## CaAc2TlN (P4/mmm)
r2SCAN+rVV10 results
nearest neighbours (Ca–N): 2.48 Å
nearest neighbours (Ac–N): 2.67 Å
nearest neighbours (Ac–Tl): 3.64 Å

## Co2Pt9Zn (P4/mmm)
r²SCAN results
nearest neighbours (Co–Pt): 2.72 Å
nearest neighbours (Pt–Pt): 2.73 Å
nearest neighbours (Pt–Zn): 2.74 Å

## YRh2Al3 (P6/mmm)
r²SCAN results
plasma frequency: 4.76 eV
rms Fermi velocity: 5.07 ×10⁵ m/s
resistivity times mean free path: 12.3 ×10⁻¹⁶ Ω m²
lowest plasma frequency: 3.81 eV
highest plasma frequency: 6.23 eV
resistivity times mean free path along best axis: 8.29 ×10⁻¹⁶ Ω m²

## La2PdCu3Sn4 (P-4m2)
r²SCAN results
volume: 22 Å³ per atom

## YMgAlGe2 (P3m1)
r²SCAN results
volume: 22 Å³ per atom

## LaCeSe3 (Pnma)
r2SCAN+rVV10 results
electrons per atom (filled shells, La 5d): 1.8
electrons per atom (filled shells, La 4f): 0.2
band centre from the valence band top (filled shells, La 4f): -2.38 eV
electrons per atom (filled shells, Ce 5d): 1.8
electrons per atom (filled shells, Ce 4f): 1.2
band centre from the valence band top (filled shells, Ce 4f): -0.24 eV

## CoNiRh4Ga2 (P4/mmm)
r²SCAN results
mean Bader basin volume (Co): 10.3 Å³
mean Bader basin volume (Ni): 10.2 Å³
mean Bader basin volume (Rh): 15.7 Å³
mean Bader basin volume (Ga): 10.7 Å³

## Rb2KFeF6 (Fm-3m)
r2SCAN+U results
effective density of valence states at 300 K: 1.4e+21 per cm³
distance to the next valence band of its spin: 0.00 eV
distance to the valence top of the other spin: 1.02 eV

## Sc2Fe2C3 (C2/m)
r²SCAN results
log moment slope with log volume: 3.18
hydrostatic bulk modulus: 149 GPa

## CuAsSe2 (Pnma)
r2SCAN+rVV10 results
mean Bader charge (Cu): 0.43 e
mean Bader charge (As): 0.55 e
mean Bader charge (Se): -0.49 e

## Sr2AgAu6Ga (C2/m)
r²SCAN results
computed band gap: 0.0 eV

## YSc2MgIn4 (R-3m)
r²SCAN results
mean Bader charge (Y): 1.41 e
mean Bader charge (Sc): 1.35 e
mean Bader charge (Mg): 1.49 e
mean Bader charge (In): -1.40 e